At the N12 level, the (100) surface of K2SnBr4 [C2/m] (6.2 Å film) (remark: doubtful: it includes the strain energy of another functional's geometry) shows a surface energy of 0.11 J/m².

At the r2SCAN+SOC level, the Ti2NbMo3 (010) surface [Amm2, No. 38] (d_slab = 8.7 Å) (remark: doubtful: it includes the strain energy of another functional's geometry) shows a surface energy of 2.52 J/m².